formula & space group & system & theory & density of states N(E) averaged over approximately E$_{F}$ ± 0.4 eV [states/eV per atom] & maximum spin magnetic moment on a single atom [Bohr magnetons] \\
\hline
HfCoAl2 & P4/mmm & Zr substituting for Hf, 1 in 8 & r2SCAN & 0.508 & 0.863 \\